DFT results

According to r2SCAN+rVV10, HNMe2 adsorbed on fluorinated α-Al2O3(1-102), with 8.2 terminal F and 8.2 bridging F per nm² (molecular adsorbate, areal density 0.82 nm⁻²) (remark: the surface is metastable, as it has a lower form; a bond of the surface opens) has a shortest adsorbate–surface N–Al distance of 1.95 Å, a shortest donor-H-to-acceptor distance in N-H···F hydrogen bonds from the adsorbate of 1.93 Å, a largest C-N bond length change upon adsorption of 0.047 Å, a largest C-H bond length change upon adsorption of -0.016 Å and a largest N-H bond length change upon adsorption of 0.011 Å.

According to r2SCAN+rVV10, Co_3 cluster on the clean RuAl(110) surface (minimum-energy configuration found, non-reacted with the surface) (remark: this method missed its lab check; the program warned about an electronic state; the slab's magnetism may be an artefact; the reference is hcp Co, though this method puts fcc lower) has a formation energy per atom with respect to bulk metal of 0.74 eV.

According to GGA-PBEsol, the band of the Si-O stretch of OH bonded to Hf and Si (one mode per cell) at the reacting site before the step O-HfCl3* + glycol → O-HfCl2(OCH2CH2OH)* + HCl (earlier: HfCl4 binds at O-H and loses Cl as HCl) on α-cristobalite SiO2(101) surface with 4.9 single silanol groups per nm² (cell area 1.6 nm²) (remark: not checked against measurements; less sure, as it couples to atoms that were held) has an IR band intensity per simulation cell (electric field along the surface normal) of 25 km/mol.

According to rev-vdW-DF2//r2SCAN+rVV10, the reaction 1/2 O2(g) → O(surface) on O/H:Ge(100)-(2×1) (one H on every dimer atom, 18.8 O nm⁻²) (1.28 nm² surface cell) (remark: r2SCAN+rVV10 missed its lab check on metals; a rebuilt layer, which a real surface needn't reach) has an average ΔE of reaction over the coverage range from zero to the present coverage of -2.57 eV and an average reaction energy from 12.5 per nm² to this coverage of -2.43 eV.

At the B3LYP-D4/C-PCM level, the saddle point for cleavage of the Sc-O bond of the Sc(OH)F(H2O)-OSc(OH)2(H2O) model cluster of Sc2O3 by H2O, in aqueous solution (3 further explicit waters, in pure water, hydrolysis; at this point: Sc-O breaks) shows an absolute value of the imaginary frequency of 65 cm^-1.

According to rev-vdW-DF2, the band of the antisymmetric C-H stretch of CH3 bonded to Si (2 modes per cell) at the reacting site after the step Ga(CH3)3(g) → Ga(CH3)2* + CH3* (at two bonded surface atoms (bare Si and bare Si)) on Si(110) surface with all other sites capped by H (cell area 1.3 nm²) (remark: not checked against measurements; the product may have lower forms) has an IR band intensity per simulation cell (electric field along the surface normal) of 0.1 km/mol.

At the r2SCAN meta-GGA level, H at an interstitial site in amorphous In-Si-Zn oxide (In:Si:Zn = 3:1:2 at. ratio) (mean over O sites coordinated by 3 In and 1 Zn) (remark: a learned potential made the glass; not checked against measurements) shows a relative energy with respect to the average oxygen site, charge +1 of -0.10 eV.

At the r2SCAN with semicore states level, a Ga atom (bonded to 4 O at 1.83 to 1.86 Å) (the lower in coupling of 2 such) in Ga-Zn-O in the amorphous phase (Ga:Zn at. ratio 1:1) (non-defective cell, melt-quench realization 6) (remark: such values missed their lab check; a learned potential made the glass) shows a quadrupole interaction constant C_Q of the ⁷¹Ga nucleus of -9.6 MHz.

According to PBEsol with a finer k-mesh on r2SCAN+rVV10 geometries, a short-circuited Pt(111)/Hf0.5Zr0.5O2(111)/Pt(111) capacitor with the film in the ferroelectric Pca2_1 phase (6 cation planes thick, ordered alloy, fcc Pt strained to fit the film, abrupt single-domain model, polarization counted from cubic fluorite, with Nb in place of all the outermost cations and 1/2 O added for each outermost cation at its top interface, at the top electrode) (remark: the same calculation in r2SCAN+rVV10 missed its lab check; an electrode reconstructed; rough, as the potential in the film isn't linear; includes any change in the interface's bonding) has a change in the interfacial barrier E_C − E_F on ferroelectric switching (P away from minus toward the electrode) of 0.02 eV.

At the optB88-vdW//rev-vdW-DF2 level, the reaction Cu(P(CH3)3)Cp(g) + 7/20 H2O(g) → Cu(s) + 19/20 CpH(g) + P(CH3)3(g) + 1/10 CO2(g) + 3/20 CO(g) (remark: this method missed its lab check, putting depositions too far uphill) shows a reaction energy (electronic) of -0.10 eV, a Gibbs reaction energy at 200 °C, all gases at 1 bar each of -0.69 eV, a Gibbs reaction energy at 300 °C, all gases at 1 bar each of -0.80 eV and a Gibbs reaction energy at 400 °C, all gases at 1 bar each of -0.90 eV.

According to PBEsol on rescaled r2SCAN geometries, a free-standing 1.17 nm thick (111) film of HfN (space group Fm-3m) (9 atomic layers, both faces Hf-terminated, 300 K, current along [1-21]) (remark: not checked against measurements; functionals differ widely on its moments; another spin state competes) has a ballistic Landauer conductance per width of 14.4 G₀/nm, a ballistic conductance per unit cross-sectional area of 0.957 ×10¹⁵ S/m², a bulk-normalized ballistic conductance per area of 0.815 and a conductivity ratio σ/σ_bulk assuming equal, constant relaxation times of 0.272.

At the r2SCAN on r2SCAN+rVV10 geometries level, Cd-doped γ-InSe (space group R3m), 2% Cd on the In sublattice, 3.4×10²⁰ cm⁻³ (bulk layered, fixed cell of the undoped crystal (r2SCAN+rVV10), periodic neutral dopants, upper-half site (along z) with 3 Se and 1 In nearest neighbors, 3m site, SOC excluded) (remark: the same calculation in HSE06 missed its lab check; another form is close in energy, and other methods may prefer it) shows a calculated energy gap change of the dopant-free host with an equal number of holes in a homogeneous neutralizing background of 0.011 eV, a blue shift of the absorption edge of the undoped host at the same hole concentration in jellium of 0.479 eV, a hole optical mass in the jellium-doped pure host at equal carrier density of 0.490 mₑ and an unscreened free-carrier plasma energy of the dopant-free host under p-type jellium doping to the same carrier concentration of 0.978 eV.

According to transition-state theory on HSE06-D3(BJ)//r2SCAN+rVV10, the reaction O-H* + Ga(NMe2)3 → O-Ga(NMe2)2* + HNMe2 (first ligand exchange) on monoclinic HfO2(-111) ALD starting surface with 2.3 terminal hydroxyls and 2.3 bridging hydroxyls (OH) per nm² (1.31 nm² surface cell) (remark: r2SCAN+rVV10 missed its lab check on barriers; the reference surface relaxed to a lower form; the surface rearranged as it relaxed) has a base-10 logarithm of the rate constant (s⁻¹) at 100 °C, with the adsorbed state as the initial state of 8.0, a base-10 logarithm of the rate constant (s⁻¹) at 200 °C, with the adsorbed state as the initial state of 9.2, a base-10 logarithm of the rate constant (s⁻¹) at 300 °C, with the adsorbed state as the initial state of 10.0 and a base-10 logarithm of the rate constant (s⁻¹) at 400 °C, with the adsorbed state as the initial state of 10.5.

According to r2SCAN on HSE06 geometries, gold at the silicon position (Au_Si) in 3C-SiC (space group F-43m) (3C polytype, charge +1, spin 1, about C1 symmetry, nucleus: C with 3 Si at 1.86 to 1.89 Å and 1 Au at 2.11 Å, 3.46 Å from the atom with the most spin) (remark: the ground state is unsure; in a test radical the isotropic part was over 25% off the all-electron value) has a ¹³C Fermi contact term a of 25.6 MHz and a dipolar part of the ¹³C hyperfine interaction, (A∥ − A_iso)/2 of 14.5 MHz.

According to TASK on r2SCAN+rVV10 geometries, a shorted FeCAP made of (001)-oriented Pca21 Hf0.5Zr0.5O2 and (111)-oriented, titanium-terminated TiN electrodes (8 cation planes thick, ordered alloy, rock-salt TiN strained to fit the film, abrupt single-domain model, polarization counted from cubic fluorite, with W in place of all the outermost cations and 1 O added for each outermost cation at its top interface, at the top electrode) (remark: the same calculation in r2SCAN+rVV10 missed its lab check; sensitive to spin; includes any change in the interface's bonding) has a change in the interfacial barrier E_C − E_F on ferroelectric switching (P away from minus toward the electrode) of 0.00 eV.

According to rev-vdW-DF2, an ordered monolayer of the carboxylic acid C13H23F3O2 (R-COOH → RCOO* + H*, R = 12,12,12-trifluorododecyl, H* on a surface anion) on bare GaN(10-10) (4.06 molecules per nm², 2 per cell) (remark: this kind of calculation missed its lab check; such tilts were far too large) has an average inclination of the tails to the substrate normal of 42.5 °.

According to r2SCAN meta-GGA, Si on La's site next to Sr on La's site in hexagonal La2O3 (space group P-3m1) (charge 0, C1 but nearly Cs symmetry, atom: the defect's Si, with 4 O as neighbours) has a largest eigenvalue of the on-site force-constant matrix (all other atoms held fixed) of 43.0 eV/Å², an intermediate principal value of the onsite force-constant tensor Φ_ii (all other atoms clamped) of 41.8 eV/Å² and an on-site force constant along the softest direction (all other atoms fixed) of 35.1 eV/Å².

According to PBEsol on HSE06 geometries, a boron vacancy (V_B) in h-BN (at the measured lattice, charge 0, spin 1/2, about C2v symmetry, nucleus: N with 3 B at 1.44 to 1.45 Å, 2.38 Å from the atom with the most spin, mean of 4 alike) (remark: may be spin-contaminated; the sign means little, as η is near 1) has a ¹⁴N nuclear quadrupole coupling constant of -0.20 MHz.

According to RPBE//r2SCAN+rVV10, the reaction Sc(CF3COO)* + 2 F* → Sc vacancy + ScF2(CF3COO)(g) at a top Sc atom (originally bonded to 5 F) on 5-coordinated surface site of ScF3 (100) (1.62 nm² surface cell) (remark: not checked against measurements; includes a rearrangement of the surface; the vacancy's form may be peculiar to r2SCAN+rVV10) has a desorption energy of the etching product of 4.62 eV.

At the r2SCAN+rVV10 level, the polar Pca2₁ phase of ZrO2 with 6.25 cat.% Ca and compensating vacancies on 3.12% of O sites ((001) thin film, in-plane biaxial strain 0%, one Zr30Ca2O62 quasirandom supercell, homogeneous ferroelectric switching along the Pbcm path in which O²⁻ penetrates the cation planes) (remark: the polar phase is strongly distorted) shows a cell volume per cation at the saddle point of 33.51 Å3 and a calculated E_gap (at the transition state) of 3.7 eV.

According to LAK on r2SCAN geometries, a Zn atom (bonded to 5 O; to 4 O without the defect; 2.73 Å from the defect) at interstitial H (charge -1; as a hydroxyl; nearest metals Ga at 2.5 Å, Zn at 2.5 Å, Ga at 2.5 Å, Ga at 2.5 Å and Ga at 2.7 Å) in amorphous In-Ga-Zn oxide (In:Ga:Zn = 1:4:1) (remark: such values missed their lab check; a learned potential made the glass; metals trap two of the electrons, and in HSE06 such forms are almost never as stable as charge +1; includes a lasting rearrangement of the glass; the sign means little, as η is near 1) has a C_Q (e²qQ/h) of ⁶⁷Zn of 25.6 MHz.

At the r2SCAN+rVV10 on r2SCAN geometries level, Ta dissolved interstitially in low-k organosilicate glass (SiCOH) with two CH3 groups for every three Si (defect charge 0, ensemble average over cells) (remark: not checked against measurements; the glass is a bond-switching model; a saddle is unconfirmed; a lower path may be missing; an electronic state is unsure; charge or spin leaves the guest in some cells) shows an effective migration barrier over 10 Å, measured from the lowest site of 5.57 eV.

At the transition-state theory on r2SCAN+rVV10 level, a single Ti adatom on Mo(211) (remark: this method missed its lab check on barriers; the program warned about an electronic state; the slab's magnetism may be an artefact; the prefactor is assumed, and may be tenfold off) shows an exchange frequency per pathway with a surface atom at 25 °C of 2.6e-12 s⁻¹, an exchange frequency per pathway with a surface atom at 100 °C of 1.8e-07 s⁻¹, an exchange frequency per pathway with a surface atom at 250 °C of 0.057 s⁻¹ and an exchange frequency per pathway with a surface atom at 400 °C of 65 s⁻¹.

At the r2SCAN with semicore states level, an O atom (bonded to 2 Ga and 1 Zn at 1.83 to 1.98 Å) in amorphous Ga-Zn oxide (Ga:Zn = 1:2) (defect-free, quenched sample 4) (remark: such values missed their lab check; a learned potential made the glass) shows an electric quadrupole coupling constant C_Q of the O-17 nucleus of 5.77 MHz.